Calculated properties

[RPBE//rev-vdW-DF2] reaction MoH2(EtCp)2(g) + 14 O2(g) → Mo(s) + 14 CO2(g) + 10 H2(g) (remark: this method missed its lab check, putting depositions too far uphill): electronic reaction energy = -53.97 eV, reaction free energy with each gas at 1 bar (200 °C) = -60.20 eV, reaction free energy with each gas at 1 bar (300 °C) = -61.22 eV, reaction free energy with each gas at 1 bar (400 °C) = -62.28 eV
[RPBE//rev-vdW-DF2] reaction Rh(acac)3(g) + Al(CH3CH(CH2)CH3)3(g) → RhAl(s) + 3 CH2CCH2(g) + 6 C2H4(g) + 6 CO(g) + 6 H2(g), acac: acetylacetonate (remark: this method missed its lab check, putting depositions too far uphill): electronic reaction energy = 13.96 eV, reaction free energy with each gas at 1 bar (200 °C) = -2.15 eV, reaction free energy with each gas at 1 bar (300 °C) = -5.00 eV, reaction free energy with each gas at 1 bar (400 °C) = -7.83 eV
[rev-vdW-DF2] reaction Ru(acac)3(g) + 24 O3(g) → Ru(s) + 15 CO2(g) + 21/2 H2(g) + 24 O2(g), acac: acetylacetonate (remark: this method missed its lab check, putting depositions too far uphill): electronic reaction energy = -77.02 eV, reaction free energy with each gas at 1 bar (200 °C) = -94.39 eV, reaction free energy with each gas at 1 bar (300 °C) = -97.67 eV, reaction free energy with each gas at 1 bar (400 °C) = -100.91 eV
[optB88-vdW//rev-vdW-DF2] reaction 16/3 Al3Sc(s) + Sc(Me-amd)3(g) → 4 Al4C3(s) + 1/3 ScH2(s) + 6 ScN(s) + 79/6 H2(g), Me-amd: N,N'-dimethylacetamidinate (remark: this method missed its lab check, putting depositions too far uphill): electronic reaction energy = -16.68 eV, reaction free energy with each gas at 1 bar (200 °C) = -25.33 eV, reaction free energy with each gas at 1 bar (300 °C) = -26.45 eV, reaction free energy with each gas at 1 bar (400 °C) = -27.61 eV
[r2SCAN+rVV10//rev-vdW-DF2] reaction 7 CoSi(s) + Co(iPr-dad)2(g) → 4 Co2Si(s) + Si3N4(s) + 8 C(s) + 8 CH4(g), iPr-dad: 1,4-diisopropyl-1,4-diazabutadiene (remark: this method missed its lab check, putting depositions too far uphill): electronic reaction energy = -11.01 eV, reaction free energy with each gas at 1 bar (200 °C) = -15.74 eV, reaction free energy with each gas at 1 bar (300 °C) = -16.58 eV, reaction free energy with each gas at 1 bar (400 °C) = -17.40 eV
[optB88-vdW//rev-vdW-DF2] reaction 11 Al3Ti(s) + Ti(C6H6)2(g) → 12 TiC(s) + 33 Al(s) + 6 H2(g) (remark: this method missed its lab check, putting depositions too far uphill): electronic reaction energy = -5.67 eV, reaction free energy with each gas at 1 bar (200 °C) = -10.53 eV, reaction free energy with each gas at 1 bar (300 °C) = -11.22 eV, reaction free energy with each gas at 1 bar (400 °C) = -11.91 eV
[RPBE//rev-vdW-DF2] reaction 2 Ru(tmm)(CO)3(g) + 3 SiH4(g) → Ru2Si3(s) + 4 C2H2(g) + 6 CO(g) + 8 H2(g), tmm: trimethylenemethane (remark: this method missed its lab check, putting depositions too far uphill): electronic reaction energy = 9.87 eV, reaction free energy with each gas at 1 bar (200 °C) = 0.19 eV, reaction free energy with each gas at 1 bar (300 °C) = -1.57 eV, reaction free energy with each gas at 1 bar (400 °C) = -3.35 eV
[optB88-vdW//rev-vdW-DF2] reaction Ir(acac)(CO)2(g) → Ir(s) + 3/2 C2H2(g) + 4 CO(g) + 2 H2(g), acac: acetylacetonate (remark: this method missed its lab check, putting depositions too far uphill): electronic reaction energy = 7.86 eV, reaction free energy with each gas at 1 bar (200 °C) = 2.52 eV, reaction free energy with each gas at 1 bar (300 °C) = 1.58 eV, reaction free energy with each gas at 1 bar (400 °C) = 0.63 eV